First-principles data

formula	space group	system	functional	remark	result
Al1 Co2 Sb1 Ta2	I4̄2d	at 300 K	r2SCAN meta-GGA	-	phononic part of the thermal conductivity for heat flow along the crystallographic a axis 18 W m⁻¹ K⁻¹; lattice thermal conductivity along the b axis 18 W m⁻¹ K⁻¹; κ_lat (c axis) 16 W m⁻¹ K⁻¹
Al2 Ca1 N4 Si1	Pmn2₁	-	r2SCAN meta-GGA	-	ε_inf 4.43; ionic permittivity 4.89; index of refraction 2.10; n_max − n_min 0.027; reflectance R (hν < Eg) 0.126; electronic dipole polarizability 11.6 Å³ per formula unit
Al1 Cu1 Ge1 S4	I4̄	-	r2SCAN meta-GGA	signs depend on the cell's orientation	piezoelectric polarisation per unit strain, e14 0.11 C/m2; piezoelectric polarisation per unit strain, e15 0.03 C/m2; piezoelectric polarisation per unit strain, e31 -0.03 C/m2; piezoelectric polarisation per unit strain, e36 0.13 C/m2
C1 Sb1 Zr2	P6₃/mmc	-	PBEsol + SOC	-	high-energy cut-off of the phonon spectrum 68 meV
As2 Ca1 Sr2	Ibam	holes in the valence band	r²SCAN + SOC	-	Seebeck coefficient (1e+18 cm⁻³ doping, 600 K) 601 μV/K; Seebeck coefficient (1e+19 cm⁻³ doping, 600 K) 404 μV/K; Seebeck coefficient (1e+20 cm⁻³ doping, 600 K) 223 μV/K; Seebeck coefficient (1e+21 cm⁻³ doping, 600 K) 98 μV/K
BiGaRuO6	P42nm	at 300 K	r2SCAN meta-GGA	-	frequency ω at which the normalized cumulative κL reaches 50% 69 1/cm; frequency ω at which the normalized cumulative κL reaches 90% 179 1/cm
Ag1 I1	P6₃mc	-	r²SCAN+rVV10	without LO-TO splitting	top zone-centre optical mode 135 1/cm
Ag3PtF7	Cm	-	r2SCAN meta-GGA	-	maximum longitudinal piezoelectric modulus e 0.46 C/m2; absolute value of the hydrostatic piezoelectric modulus dh 5.5 pC/N; maximum g33 over all directions 324 mV m/N; highest electromechanical coupling constant K² (thickness mode) 4.9 %; largest thin-film piezoelectric coefficient e31,f 0.99 C/m2; max. energy harvesting FoM 11.8 GPa
OsGe2	C2/m	holes	HSE06 + SOC	-	Seebeck coefficient (1e+18 cm⁻³ doping, 900 K) 77 μV/K; Seebeck coefficient (1e+19 cm⁻³ doping, 900 K) 98 μV/K; Seebeck coefficient (1e+20 cm⁻³ doping, 900 K) 204 μV/K; Seebeck coefficient (1e+21 cm⁻³ doping, 900 K) 109 μV/K
Ag2SiO3	P212121	-	r2SCAN meta-GGA	-	wavenumber of the most intense Raman band 971 1/cm; percentage of the total Raman spectral area in the strongest line 25; scattering efficiency of the most intense Raman band 180 ×10⁻⁹ per cm per sr; Raman efficiency (total) 720 ×10⁻⁹ per cm per sr; average electronic dielectric constant 4.34
ordered Sn₀.₅Ge₀.₅Se	Pmn2₁	-	r²SCAN+rVV10	-	potential-well depth of the polar phase (upper limit) 43.8 meV atom⁻¹; energy difference ΔE (non-polar reference minus polar structure) 43.8 meV atom⁻¹
eitelite Na₂Mg(CO₃)₂	-	-	r2SCAN meta-GGA	without LO-TO splitting	top zone-centre optical mode 1451 1/cm